Computed values

Cs$_2$CuInCl$_6$ (space group Cmcm, #63) / DFT-HSE06 / calculated direct gap E$_g$^dir 0.56 eV
RbBaBiHfO6 (space group F-43m) / DFT-HSE06 / calculated direct gap E$_g$^dir 2.87 eV
RuSb$_2$Te (space group P$\bar{1}$, #2) / DFT-HSE06 / calculated direct gap E$_g$^dir 0.57 eV; vs experiment: RuSb2Te (skutterudite, Im-3): band gap 1.2 eV
LiBH$_4$ (space group I$\bar{4}$, #82) / DFT-HSE06 / calculated direct gap E$_g$^dir 8.37 eV
NaAlH4 (space group Cmcm) / DFT-HSE06 / calculated direct gap E$_g$^dir 4.64 eV
IrP2 (space group P21/c) / DFT-HSE06 / calculated direct gap E$_g$^dir 2.12 eV
TlAg$_2$BS$_3$ (space group Pmmn, #59) / DFT-HSE06 / calculated direct gap E$_g$^dir 2.51 eV
KAg$_2$I$_3$ (space group R3m, #160) / HSEsol / calculated direct gap E$_g$^dir 1.44 eV / theoretical density 4.75 g cm⁻³ / energy above the convex hull of competing phases 42 meV atom⁻¹
PuCrH$_9$ (space group P$\bar{6}$m2, #187) / DFT-r2SCAN / calculated direct gap E$_g$^dir 0.66 eV
MgB$_2$O$_4$ (space group P$\bar{1}$, #2) / r2SCAN+rVV10 / calculated direct gap E$_g$^dir 6.25 eV
Li$_4$P$_2$Se$_6$ (space group C2/m, #12) / DFT-HSE06 / calculated direct gap E$_g$^dir 2.78 eV
Tl$_2$MnSiSe$_4$ (space group I$\bar{4}$2m, #121) / DFT-HSE06 / calculated direct gap E$_g$^dir 1.19 eV
CsAlF$_4$ (space group P4/mmm, #123) / r2SCAN0 / calculated direct gap E$_g$^dir 11.26 eV / theoretical density 4.43 g cm⁻³ / energy above the convex hull of competing phases 11 meV atom⁻¹
Na2YAuO3 (space group P4/mmm) / DFT-HSE06 / calculated direct gap E$_g$^dir 2.98 eV
AgSb2F12 (space group P-1) / r2SCAN+rVV10 / calculated direct gap E$_g$^dir 1.15 eV
LaBiS$_3$ (space group Pnma, #62) / HSE06+D3 / calculated direct gap E$_g$^dir 1.87 eV / theoretical density 6.37 g cm⁻³ / energy above the convex hull of competing phases 14 meV atom⁻¹
RaBiO$_2$Br (space group Cmcm, #63) / DFT-HSE06 / calculated direct gap E$_g$^dir 4.12 eV
CaLuO$_2$(NO$_2$) (space group Cmm2, #35) / DFT-HSE06 / calculated direct gap E$_g$^dir 3.43 eV / theoretical density 4.81 g cm⁻³ / energy above the convex hull of competing phases 133 meV atom⁻¹
Na$_3$Mn$_4$Pd$_8$O$_{24}$ (space group C2/m, #12) / r2SCAN+U / calculated direct gap E$_g$^dir 0.62 eV
KLiS (space group P4/nmm) / r2SCANh / calculated direct gap E$_g$^dir 4.35 eV / theoretical density 2.01 g cm⁻³ / energy above the convex hull of competing phases -41 meV atom⁻¹
Ni3Cm4O9 (space group C2/m) / DFT-HSE06 / calculated direct gap E$_g$^dir 2.99 eV
LiYSiO4 (space group Pbcn) / DFT-HSE06 / calculated direct gap E$_g$^dir 7.03 eV / theoretical density 4.33 g cm⁻³ / energy above the convex hull of competing phases 52 meV atom⁻¹
Li2MgSiS4 (space group Pmn21) / DFT-PBE / calculated direct gap E$_g$^dir 3.35 eV
Lu$_4$I$_5$Cl$_7$ (space group C2, #5) / DFT-HSE06 / calculated direct gap E$_g$^dir 4.35 eV